Computed values

gaseous CoCp(CO)(py), name: carbonyl(cyclopentadienyl)(pyridine)cobalt by PBE0-D3(BJ)//ωB97X-D3(BJ) (remark: not checked against measurements) → anion VDE 0.93 eV
gaseous SeMe(OtBu), name: (tert-butoxo)(methyl)selenium by ωB97M-V//ωB97X-D3(BJ) (remark: not checked against measurements; spin-contaminated) → anion VDE 2.06 eV